OH-terminated amorphous SiO<sub>2</sub> (4.1 OH nm⁻²), reaction O-[C3H9Si]* + Ru(dmpd)2 → O-Ru(dmpd)* + [C3H9Si]dmpd (Ru(dmpd)2 = bis(2,4-dimethylpentadienyl)ruthenium) at a full inhibitor layer of (dimethylamino)trimethylsilane (bound by SiMe3(NMe2) + H* → SiC3H9* + C2H7N; 2.8 per nm²), less one molecule per cell,, simulation cell cross-section 1.45 nm² by HSE06-D3(BJ)//r²SCAN+rVV10 (remark: not checked against measurements; from a constrained structure, not a true saddle; one patch of a glass that a learned potential made; the slab has a lower form) -> E<sub>TS</sub> − E(separated reactants) 2.14 eV, activation energy from the adsorbed state 2.96 eV